Li2Si3O7 (space group Cmc21, no. 36) was studied in r²SCAN, where its shear modulus equals 47 GPa and its Young's modulus equals 113 GPa.